příbramite (CuSbSe2) (Pnma), -1.5% biaxial strain in the (001) plane | PBEsol | hole mass (harmonic mean over directions): 1.049 m_e
Cd$_{8}$SSe$_{7}$ (Pm, #6) | LDA | computed smallest direct gap: 0.511 eV
FeMnNi$_{6}$ (P4/mmm, #123) | WC | density of states within about 0.4 eV of the Fermi level: 0.897 states/eV per atom | spin polarisation near the Fermi level: -17.70 % | largest spin moment on one atom: 3.099 μB
PtReSe4 (P2/m) | vdW-DF2 (remark: doubtful: it relaxed to a cell whose proportions differ from the given one's by over 8%) | formation energy: -0.09 eV/atom